Simulation summary

formula  system  functional  remark  surface density of contacts between the film's Al and the electrode's Ni [per nm²]  smallest interatomic separation between film-side Al and electrode-side Ni [Å]  average Al(film)–Ni(electrode) contact distance [Å]  surface density of contacts between the film's Y and the electrode's Si [per nm²]  smallest interatomic separation between film-side Y and electrode-side Si [Å]  average Y(film)–Si(electrode) contact distance [Å]
wurtzite-type Al$_{0.75}$Y$_{0.25}$N(0001) capacitor with Si-terminated NiSi$_2$(111) electrodes at zero bias  8 cation planes thick, ordered alloy with zigzag chains of the rarer cation, fluorite-type NiSi2 strained to fit the film, abrupt single-domain model, at the interface that the polarization points toward  r²SCAN+rVV10  not checked against measurements  5.4  2.73  2.80  5.4  2.84  2.90